Relaxed structures from a DFT study of the gas-phase addition MoO2Cl2 + HF → MoO(OH)Cl2F

They can include metastable forms and fragments. Learned potentials proposed many of the starting structures.

A free molecule (2 Cl, 1 F, 1 H, 1 Mo and 2 O atoms, singlet), relaxed in ωB97X-D3(BJ):
7
pbc="F F F"
Mo 0.379 0.095 0.087
Cl 0.54 -0.418 -2.136
Cl -0.759 1.498 1.488
F 1.29 1.629 -0.4
O -1.037 -1.081 0.199
H -1.927 -1 -0.167
O 1.514 -0.724 0.928
